Simulation summary

According to HSE06, Cl(O) in Pb6B10O21 (P-1) (2i Wyckoff site with reduced coordinates (0.45, 0.78, 0.47)) (remark: further charges may be stable) has a (0/+) charge transition level above the VBM of 3.54 eV, a (0/+) charge transition level below the CBM of 0.82 eV, a (-/0) charge transition level above the VBM of 3.70 eV and a (-/0) charge transition level below the CBM of 0.66 eV. At the HSE06 level, the (001) facet of Ba2TbNbO6 (I4/m) (O-terminated, with 2 Ba beneath, from the bulk band edges) (remark: 4f levels left out) shows a VBM depth below vacuum of 4.83 eV. At the r2SCAN level, the (201) surface of NiSi2 (Cmce) (ending in Si over Ni2Si2) shows a work function φ of 4.80 eV. As measured, NiSi2 (Fm-3m) has a work function of 5.03 eV. According to r2SCAN, neutral Va(Pd) in L10 MnPd (Pd-rich regime) has a formation energy of 2.32 eV.